Computed values

At the r2SCAN on HSE06 geometries level, F incorporated on the O sublattice next to Sc incorporated on the Hf sublattice (F_O–Sc_Hf) in monoclinic HfO2 (charge +1, spin 1/2, on the O site with 3 Hf at a mean 2.08 Å, about C1 symmetry, nucleus: O with 3 Hf at 2.05 to 2.12 Å, 2.72 Å from the atom with the most spin) (remark: in a test radical the isotropic part was over 25% off the all-electron value) shows an isotropic ¹⁷O hyperfine coupling a of -8.29 MHz and an axial ¹⁷O hyperfine coupling b (A∥ = a + 2b) of -10.5 MHz.